Within DFT-LDA, Mg3CdO4 in Cm, monoclinic is found to have a harmonic mean of the directional hole effective masses of 2.241 m₀.
GeSi13 in R3m, rhombohedral (+2% (0001) biaxial strain) was studied in DFT (PBE), where its harmonic mean of the directional hole effective masses equals 0.208 m₀, its elastic strain energy equals 10.43 meV per atom and its ⟨σ_∥⟩ (tension positive) equals 3.912 GPa.
GeSi4C7 in P-6, hexagonal (+1.5% shear, axes [11-20] and [1-100]) was studied in GFN1-xTB (tight binding) (remark: doubtful), where its harmonic mean of the directional hole effective masses equals 0.628 m₀.
Within DFT (PBE), Ti2N2Se in Cmc21, orthorhombic is found to have a harmonic mean of the directional hole effective masses of 0.884 m₀.